Calculated properties

With PET-OMat-S (machine-learned potential), we obtain for V2Mn in I4/mmm a volume of 12.3 Å³ per atom.
Calculations on Ge2Sn3 in R3m, No. 160 (biaxial ε∥ = +1.5%, (0001) plane) with r²SCAN yield a lowest ω_opt(Γ) (< 0 if imaginary) of 31.31 1/cm.